indium (In) in Im-3m, (110) facet, slab thickness = 15.7 Å / PW91 (remark: doubtful: it includes the strain energy of another functional's geometry) / specific surface energy: 0.24 J m⁻²; vs lab value: In (I4/mmm): mean surface energy = 0.63 J/m² (generally measured just below the melting point)
Ge1 Na4 S6 Si1 in Cm / GGA-PBEsol / electron effective mass m*: 1.38 m₀
In2Al3Sb2As3 in Cm, Si substituting for Sb (next to 1 Al and 3 In), 1 in 6 / r²SCAN / a: 7.320 Å / unit-cell parameter b: 4.230 Å / c-axis lattice parameter: 17.63 Å / ⟨dNN⟩ (dopant site, 4-fold coordination): 2.522 Å / relative change in volume per atom: -1.930 %
AlBN2 in P3m1, under -1% of biaxial strain in the (0001) plane / GGA-PBEsol / a: 2.823 Å / c-axis lattice parameter: 4.686 Å
Bi1 Sb1 Sn1 Te4 in R3m, neutral Sb_Te (next to 3 Sb and 3 Sn), 28-atom supercell, elemental reference states / PET-OMat-S (machine-learned potential) (remark: doubtful: it includes the strain energy of another functional's geometry) / E_form: 0.74 eV
Mg4 P2 Se1 in P4/mmm, neutral v_P, 28-site supercell / DFT-LDA / average DOS within approximately ±0.4 eV of the Fermi level: 0.245 states/eV per atom
ScBi2SbTe6, Ga substituting for Bi (site 2 of 2) in a sheet, 1 in 4 / HSEsol (remark: doubtful) / ionization energy: 5.47 eV
tungsten mononitride (WN), film with its surfaces parallel to the (10-10) planes, thickness t ≈ 8 Å / HSEsol (remark: doubtful: this k-mesh is coarse for a metal) / work function φ: 4.51 eV
S2 Se4 Zr3, 2D sheet / GGA-PBE (remark: doubtful: it includes the strain energy of another functional's geometry) / mixing enthalpy ΔH_mix with respect to ZrSe2 and ZrS2 in the same 2D structure: -1.160 meV per atom
Co1 Fe1 Pt1 in Imm2 / GGA-PBE / calculated bandgap: 0.00 eV
Hf5ZrN6O3 in Cm / GGA-PBEsol / electron effective mass m*: 1.41 m₀
Ba1 Hf1 O6 Sr1 Ti1 in Pmmm / MACE-MPA-0+D3(BJ) (machine-learned potential) / θD from the mean sound velocity: 540.3 K